{"formula": "CuNi₅Si₄", "sg": "P4/mmm", "xc": "r2SCAN meta-GGA", "density ρ [g/cc]": 7.149, "mean NN distance [angstrom]": 2.371, "unit-cell edge length a [angstrom]": 2.799, "unit-cell edge length c [angstrom]": 13.92, "mean distance between the Si site and its first-shell neighbors [angstrom]": 2.505}
{"formula": "C6H3I2NSe3", "sg": "P-1", "case": "+1.5% uniaxial strain along [010]", "xc": "rVV10", "elastic strain energy [meV/atom]": 0.128, "stress along the uniaxial loading direction (positive for tension) [GPa]": 0.152}
{"formula": "Rh2Ga2Sn", "sg": "P-3m1", "xc": "r2SCAN+SOC", "ΔH_f [eV/atom]": -0.5}
{"formula": "LaGaH4F2", "sg": "I4/mmm", "case": "on the lattice of LuGaH4F2", "xc": "HSE06 hybrid DFT", "calculated VBM–CBM gap [eV]": 2.1}